{"compound": "MoWB8", "space_group": "C2/m, monoclinic", "method": "rev-vdW-DF2", "DOS within ~0.2 eV of E_F [states/eV per atom]": 0.095}
{"compound": "Ni2CuAl3", "space_group": "P4mm, tetragonal", "system": "under uniaxial strain of +1.6% in the [001] direction", "method": "PBEsol", "DOS within ~0.2 eV of E_F [states/eV per atom]": 0.348, "strain-induced change in total energy [meV/atom]": 1.335, "uniaxial stress (tension positive) [GPa]": 2.223}
{"compound": "Ga2In3BN6", "space_group": "Amm2, orthorhombic", "method": "PET-OMAD-S (machine-learned potential)", "V/N [Å^3/atom]": 10.9}
{"compound": "Bi2FeAlO6", "space_group": "R3, rhombohedral", "system": "under uniaxial strain of +1% in the [0001] direction", "method": "PBE", "V/N [Å^3/atom]": 12.4}
{"compound": "platinum", "method": "PBE", "bulk modulus K [GPa]": 242, "observed": "bulk modulus = 280 GPa (polycrystal, annealed, commercial purity)"}
{"compound": "InGaPAs", "space_group": "R3m, rhombohedral", "method": "GFN1-xTB (tight binding)", "lowest zone-center optical phonon frequency (negative if imaginary) [cm⁻¹]": 37.42}
{"compound": "VCo2NiSi2", "space_group": "Pmc2_1, orthorhombic", "system": "(001) plane strained biaxially by +2.4%, remaining dimensions unchanged", "method": "PBE", "remark": "doubtful", "strain-induced change in total energy [meV/atom]": 17.78}
{"compound": "GaAl5P6", "space_group": "P3m1, trigonal", "method": "HSE06@PBE", "calculated electronic band gap [eV]": 2.44}
{"compound": "MnFe2Ni9", "space_group": "Cmmm, orthorhombic", "system": "(001)-plane biaxial strain: +1.6%", "method": "PBEsol", "net spin moment [Bohr magnetons per atom]": 1.21}
{"compound": "YScO3", "space_group": "P2/m", "system": "+0.5% biaxial strain in the (001) plane", "method": "LDA", "reciprocal of the direction-averaged inverse hole effective mass [m0]": 0.874}
{"compound": "Zn2SnGeO6", "space_group": "R3, rhombohedral", "system": "under uniaxial strain of -1% in the [0001] direction", "method": "LDA", "V/N [Å^3/atom]": 10.3}
{"compound": "HfSn3O8", "space_group": "Pmmm, orthorhombic", "system": "(010)-plane biaxial strain: +4.5%", "method": "PBEsol", "V/N [Å^3/atom]": 13.2}
{"compound": "ZrTi3Si4", "space_group": "Pmm2, orthorhombic", "method": "PBEsol", "DOS within ~0.2 eV of E_F [states/eV per atom]": 0.497}
{"compound": "gallium antimonide", "method": "vdW-DF-cx", "V/N [Å^3/atom]": 28.8}
{"compound": "Sn3SiO8", "space_group": "P2, monoclinic", "method": "rigid-ion Morse (force field)", "remark": "without LO-TO splitting", "highest phonon wavenumber at q = 0 (without LO–TO splitting) [cm⁻¹]": 875}
{"compound": "Mg10TlAs", "space_group": "Amm2", "system": "on the lattice of Mg10AlAs", "method": "PBEsol", "calculated electronic band gap [eV]": 0.00}
{"compound": "AuPbO2", "space_group": "P6_3/mmc, hexagonal", "system": "under uniaxial strain of +1.6% in the [0001] direction", "method": "PBE", "DOS within ~0.2 eV of E_F [states/eV per atom]": 0.376, "strain-induced change in total energy [meV/atom]": 1.802, "uniaxial stress (tension positive) [GPa]": 1.897}
{"compound": "Co4B3", "space_group": "C2/c, monoclinic", "method": "PBEsol", "net spin moment [Bohr magnetons per atom]": 0.13}
{"compound": "W3Mo5N8", "space_group": "P-3m1, trigonal", "system": "under uniaxial strain of -2% in the [1-100] direction", "method": "r²SCAN", "unit cell dimension a [Å]": 2.811, "unit-cell edge length c [Å]": 23.07, "ρ [g/cm³]": 11.88, "⟨d_NN⟩ [Å]": 2.142, "minimum first-shell distance around W [Å]": 2.110, "longest center-to-vertex distance in the W coordination polyhedron [Å]": 2.242}
{"compound": "Zn4STe2Se", "space_group": "Pmm2, orthorhombic", "method": "MACE-MPA-0 (machine-learned potential)", "remark": "without LO-TO splitting", "highest phonon wavenumber at q = 0 (without LO–TO splitting) [cm⁻¹]": 260}
{"compound": "Sm2Fe4NiB4", "space_group": "C2/m, monoclinic", "method": "PBE", "formation energy per atom [eV/atom]": -0.34}
{"compound": "LiSbS2", "space_group": "R3m, rhombohedral", "method": "PET-MAD-S 1.6 (machine-learned potential)", "formation energy per atom [eV/atom]": -0.65}
{"compound": "rubidium hydride", "space_group": "Fm-3m, cubic", "system": "at the lattice parameters of KH", "method": "GW (G0W0 from PBE)", "calculated minimum direct energy gap [eV]": 4.935}
{"compound": "BiTaSe4", "space_group": "Cmmm, orthorhombic", "method": "PBEsol", "V/N [Å^3/atom]": 27.5}